Compound, Symmetry, Case, Functional, Remark, Result
WVO4, Cmmm, no spin, TPSS, -, density of states within about 0.4 eV of the Fermi level 0.609 states/eV per atom
Mo3ReS4Se4, P3m1, -2.25% isotropic strain within the (0001) plane, r2SCAN+rVV10, -, density of states within about 0.4 eV of the Fermi level 0.199 states/eV per atom; spin polarisation near the Fermi level 42.78 %; largest spin moment on one atom 0.684 μB
TiTa5Ru6, P2/m, -1% biaxial strain in the (010) plane, DFT-r2SCAN, -, "density of states within about 0.4 eV of the Fermi level 0.556 states/eV per atom; energy relative to the unstrained cell 4.189 meV/atom; mean in-plane stress, positive in tension -4.297 GPa"
HfNbTi2O8, Cm, -0.8% biaxial strain in the (100) plane, DFT-PBEsol, doubtful, density of states within about 0.4 eV of the Fermi level 0.305 states/eV per atom
Mo4Cr4CN7, P3m1, +0.8% isotropic strain within the (0001) plane, DFT-PBE, doubtful, "density of states within about 0.4 eV of the Fermi level 0.595 states/eV per atom; energy relative to the unstrained cell 2.420 meV/atom; mean in-plane stress, positive in tension 5.194 GPa"
IrPtNi6Si8, Pm, +2.4% biaxial strain in the (001) plane, optB88-vdW, -, density of states within about 0.4 eV of the Fermi level 0.278 states/eV per atom
LiCuTi4S8, F-43m, -, DFT-PBE, doubtful, density of states within about 0.4 eV of the Fermi level 0.491 states/eV per atom
VCo3Si8, Cmmm, -, DFT-PBE, -, density of states within about 0.4 eV of the Fermi level 0.523 states/eV per atom
LiV2O4, Fd-3m, -3% uniaxial strain along [001], DFT (LDA), -, density of states within about 0.4 eV of the Fermi level 0.673 states/eV per atom; spin polarisation near the Fermi level 54.44 %; largest spin moment on one atom 0.968 μB
SiC, Pmm2, "+4.5% biaxial strain in the (100) plane, other dimensions held", DFT (LDA), -, density of states within about 0.4 eV of the Fermi level 0.155 states/eV per atom
InB5N6, P-6m2, -, DFT (LDA), doubtful, density of states within about 0.4 eV of the Fermi level 0.069 states/eV per atom
TaMoN2, P-3m1, -, r2SCAN+D3(BJ)-ATM+SOC, -, density of states within about 0.4 eV of the Fermi level 0.415 states/eV per atom
MgCuAl4O8, F-43m, -, DFT-PBEsol, doubtful, density of states within about 0.4 eV of the Fermi level 0.237 states/eV per atom; spin polarisation near the Fermi level -79.59 %
SnGe, Pm, -, vdW-DF-cx, -, density of states within about 0.4 eV of the Fermi level 0.086 states/eV per atom
Ge2Sn, P3m1, -, r2SCAN+rVV10, -, density of states within about 0.4 eV of the Fermi level 0.111 states/eV per atom
Cs4AgInH8, Cmmm, -, DFT-PBE, doubtful, density of states within about 0.4 eV of the Fermi level 0.362 states/eV per atom
VCoSi, Pnma, +1% isotropic strain within the (001) plane, DFT-PBE, -, "density of states within about 0.4 eV of the Fermi level 0.803 states/eV per atom; energy relative to the unstrained cell 2.630 meV/atom; mean in-plane stress, positive in tension 3.537 GPa"
Nb3Mo5N8, Cm, -, DFT-PBE, doubtful: the differences between the cells may be largely numerical noise or rounding, density of states within about 0.4 eV of the Fermi level 0.450 states/eV per atom
Nb3MoSe8, Pmm2, -3% biaxial strain in the (010) plane, rev-vdW-DF2, "doubtful: the k-mesh, or the interpolation on it, may be too coarse", density of states within about 0.4 eV of the Fermi level 0.644 states/eV per atom
HfNbC2, Imma, -, DFT-PBE, -, density of states within about 0.4 eV of the Fermi level 0.300 states/eV per atom; energy relative to the R-3m order 8.451 meV/atom
Zn3Al2Ge3N8, Pm, "-2.4% [100] uniaxial strain, lateral dimensions fixed", DFT-PBEsol, -, "density of states within about 0.4 eV of the Fermi level 0.142 states/eV per atom; energy relative to the unstrained cell 6.008 meV/atom; uniaxial stress, positive in tension -6.620 GPa"
Pt2Ge, Pnma, -, WC, -, density of states within about 0.4 eV of the Fermi level 0.254 states/eV per atom
WMo2N3, P-3m1, -1% axial strain in the [0001] direction, DFT-r2SCAN, -, "density of states within about 0.4 eV of the Fermi level 0.448 states/eV per atom; energy relative to the unstrained cell 1.954 meV/atom; uniaxial stress, positive in tension -6.730 GPa"
In4Ga2As3Sb3, Amm2, at a pressure of 3 GPa, DFT-r2SCAN, -, density of states within about 0.4 eV of the Fermi level 0.271 states/eV per atom
Nb2Pb4C3Ge3, P3m1, -, DFT-PBE, -, density of states within about 0.4 eV of the Fermi level 0.441 states/eV per atom
HfTiN2, C2/m, -, revPBE, -, density of states within about 0.4 eV of the Fermi level 0.404 states/eV per atom
Mn5Si3, P63/mcm, -3% isotropic strain within the (0001) plane, DFT-PBE, -, "density of states within about 0.4 eV of the Fermi level 1.222 states/eV per atom; energy relative to the unstrained cell 33.23 meV/atom; mean in-plane stress, positive in tension -15.75 GPa"
WSTe, Pm, -3% axial strain in the [010] direction, PBE+D3(BJ), -, "density of states within about 0.4 eV of the Fermi level 0.329 states/eV per atom; energy relative to the unstrained cell 8.698 meV/atom; uniaxial stress, positive in tension -4.156 GPa"
Ta2WCo9, R3m, +1.5% axial strain in the [0001] direction, DFT-PBE, -, density of states within about 0.4 eV of the Fermi level 0.957 states/eV per atom
La5Pb3Br, P63/mcm, using the La5Pb3Cl cell parameters, DFT-r2SCAN, -, density of states within about 0.4 eV of the Fermi level 0.747 states/eV per atom
Ca3ZnCu2O6, P2/m, on the lattice of Ca3CdCu2O6, PBE+D3(BJ), -, density of states within about 0.4 eV of the Fermi level 0.164 states/eV per atom
NbMnB2, Amm2, without spin polarization, DFT-PBEsol, -, density of states within about 0.4 eV of the Fermi level 0.875 states/eV per atom